Computed values

gaseous PH2I, name: iodophosphine
functional: binary-encounter-Bethe (BEB) theory on G0W0 levels//ωB97X-D3(BJ)
remark: not checked against measurements
electron energy E$_{max}$ at peak ionization cross section: 55 eV

gaseous GaH2(NHMe), name: dihydrido(methylamido)gallium
functional: binary-encounter-Bethe (BEB) theory on G0W0 levels//ωB97X-D3(BJ)
remark: not checked against measurements
electron energy E$_{max}$ at peak ionization cross section: 75 eV

gaseous SnH2Br, name: bromodihydridotin
functional: binary-encounter-Bethe (BEB) theory on G0W0 levels//ωB97X-D3(BJ)
remark: not checked against measurements
electron energy E$_{max}$ at peak ionization cross section: 54 eV

gaseous Sb(OH)3, name: trihydroxoantimony
functional: binary-encounter-Bethe (BEB) theory on G0W0 levels//ωB97X-D3(BJ)
remark: not checked against measurements
electron energy E$_{max}$ at peak ionization cross section: 83 eV

gaseous GaMePh, name: methyl(phenyl)gallium
functional: binary-encounter-Bethe (BEB) theory on G0W0 levels//ωB97X-D3(BJ)
remark: not checked against measurements
electron energy E$_{max}$ at peak ionization cross section: 70 eV

gaseous n-C6H14, name: hexane
functional: binary-encounter-Bethe (BEB) theory on G0W0 levels//ωB97X-D3(BJ)
remark: not checked against measurements
electron energy E$_{max}$ at peak ionization cross section: 72 eV

gaseous aniline
functional: binary-encounter-Bethe (BEB) theory on G0W0 levels//ωB97X-D3(BJ)
remark: not checked against measurements
electron energy E$_{max}$ at peak ionization cross section: 72 eV

gaseous Sn(vinyl), name: vinyltin
functional: binary-encounter-Bethe (BEB) theory on G0W0 levels//ωB97X-D3(BJ)
remark: not checked against measurements
electron energy E$_{max}$ at peak ionization cross section: 56 eV

gaseous SO2F, name: fluorodioxosulfur
functional: binary-encounter-Bethe (BEB) theory on G0W0 levels//ωB97X-D3(BJ)
remark: not checked against measurements
electron energy E$_{max}$ at peak ionization cross section: 102 eV